DFT results

When hexagonal MoV$_{2}$S$_{4}$Se$_{2}$ [P$\bar{6}$m2] (fixed W$_{2}$MoS$_{4}$Se$_{2}$ cell) is calculated with TASK, the density of states within about 0.2 eV of the Fermi level is 0.092 states/eV per atom, the spin polarisation near the Fermi level is 50.39 % and the largest spin moment on one atom is 1.271 μB.
We ran PBEsol on cubic Co$_{2}$ZrMg [Fm$\bar{3}$m] (+4.5% isotropic strain within the (110) plane) and found that its density of states within about 0.2 eV of the Fermi level is 0.468 states/eV per atom, its mean Fermi velocity is 3.233 10⁵ m/s, its energy relative to the unstrained cell is 40.15 meV/atom and its mean in-plane stress, positive in tension is 9.292 GPa.
When Ti2ReSSe5 [Cm] is calculated with r2SCAN+D3(BJ), the density of states within about 0.2 eV of the Fermi level is 0.780 states/eV per atom.
We ran LDA on ScPt5In2 [I4/mmm] (+1.5% biaxial strain in the (001) plane, other dimensions held) and found that its density of states within about 0.2 eV of the Fermi level is 0.277 states/eV per atom.
When trigonal NiMo$_{4}$Ru [P3m1] is calculated with vdW-DF2, the density of states within about 0.2 eV of the Fermi level is 0.991 states/eV per atom.
We ran LDA on hexagonal AlFe$_{6}$Ge$_{2}$ [P$\bar{6}$2m] and found that its density of states within about 0.2 eV of the Fermi level is 0.790 states/eV per atom, its spin polarisation near the Fermi level is -47.27 % and its largest spin moment on one atom is 2.279 μB.
We ran SOGGA11 on tetragonal MoZr$_{2}$Mg [P4/mmm] (under uniaxial strain of +2.25% in the [001] direction) (remark: doubtful: it relaxed to a cell whose proportions differ from the given one's by over 8%) and found that its density of states within about 0.2 eV of the Fermi level is 1.039 states/eV per atom, its mean Fermi velocity is 2.626 10⁵ m/s, its energy relative to the unstrained cell is 0.437 meV/atom and its uniaxial stress, positive in tension is 0.361 GPa.
We ran r2SCAN on rhombohedral Co$_{3}$RuNb$_{2}$ [R$\bar{3}$m] (-1.5% isotropic strain within the (0001) plane) and found that its density of states within about 0.2 eV of the Fermi level is 1.401 states/eV per atom, its energy relative to the unstrained cell is 8.256 meV/atom and its mean in-plane stress, positive in tension is -6.649 GPa.
When cubic Al$_{7}$Ag [Fm$\bar{3}$m] is calculated with N12, the density of states within about 0.2 eV of the Fermi level is 0.280 states/eV per atom.
We ran MS-B86bl on trigonal Mo$_{2}$TiS$_{2}$Se$_{4}$ [P3m1] (under uniaxial strain of -1% in the [1$\bar{1}$00] direction) and found that its density of states within about 0.2 eV of the Fermi level is 0.229 states/eV per atom.
When orthorhombic MoCrB$_{2}$ [Amm2] is calculated with MS2, the density of states within about 0.2 eV of the Fermi level is 0.512 states/eV per atom and the mean Fermi velocity is 4.413 10⁵ m/s.
When monoclinic Co$_{2}$NiSe$_{4}$ is calculated with r2SCAN, the density of states within about 0.2 eV of the Fermi level is 0.547 states/eV per atom.
We ran SG4 on orthorhombic AlAg$_{7}$ [Fmmm] (under +4.5% shear between [010] and [100]) and found that its density of states within about 0.2 eV of the Fermi level is 0.287 states/eV per atom.
When tetragonal InNi$_{6}$Mn [P4/mmm] is calculated with r2SCAN+SOC, the density of states within about 0.2 eV of the Fermi level is 0.597 states/eV per atom, the largest spin moment on one atom is 3.617 μB and the largest orbital moment on one atom, in size is 0.035 μB.
We ran SOGGA on LaNiO3 [Imma] (-4.5% biaxial strain in the (001) plane, other dimensions held) and found that its density of states within about 0.2 eV of the Fermi level is 0.274 states/eV per atom, its energy relative to the unstrained cell is 71.34 meV/atom and its mean in-plane stress, positive in tension is -25.93 GPa.
We ran N12-SX on cubic Zn$_{2}$AgLa [Fm$\bar{3}$m] (fixed ZrAgZn$_{2}$ cell) and found that its density of states within about 0.2 eV of the Fermi level is 0.209 states/eV per atom and its mean Fermi velocity is 6.753 10⁵ m/s.
When NbMoN2 [R-3m] (at 12 GPa) is calculated with r2SCAN+rVV10, the density of states within about 0.2 eV of the Fermi level is 0.637 states/eV per atom and the mean Fermi velocity is 5.496 10⁵ m/s.
We ran LDA on AgAl4 [R-3m] (-2.4% uniaxial strain along [1-100]) and found that its density of states within about 0.2 eV of the Fermi level is 0.311 states/eV per atom.
When V3PdCu [I4mm] (+3% biaxial strain in the (001) plane, other dimensions held) is calculated with MS1, the density of states within about 0.2 eV of the Fermi level is 0.836 states/eV per atom.
When tetragonal In$_{3}$CuLu$_{4}$ [P4/mmm] (+2.4% biaxial strain parallel to (001), zero out-of-plane strain) is calculated with PBEsol (remark: doubtful), the density of states within about 0.2 eV of the Fermi level is 0.695 states/eV per atom and the energy relative to the unstrained cell is 11.22 meV/atom.
We ran PBEsol+SOC on tetragonal ZnCu$_{2}$CrN [P4/mmm] (-4.5% biaxial strain parallel to (001), zero out-of-plane strain) and found that its density of states within about 0.2 eV of the Fermi level is 0.477 states/eV per atom, its largest spin moment on one atom is 1.065 μB and its largest orbital moment on one atom, in size is 0.010 μB.
When AuGe4 [Ccce] (-1.2% biaxial strain in the (010) plane) is calculated with HSE06, the density of states within about 0.2 eV of the Fermi level is 0.335 states/eV per atom, the energy relative to the unstrained cell is 2.679 meV/atom and the mean in-plane stress, positive in tension is -1.794 GPa.
When orthorhombic GaHfB$_{4}$ [Immm] (fixed AlGaB$_{4}$ cell) is calculated with MS2, the density of states within about 0.2 eV of the Fermi level is 0.173 states/eV per atom.
We ran r2SCAN on cubic AlAgPtRh [F$\bar{4}$3m] (under 15 GPa pressure) and found that its density of states within about 0.2 eV of the Fermi level is 0.511 states/eV per atom and its mean Fermi velocity is 4.950 10⁵ m/s.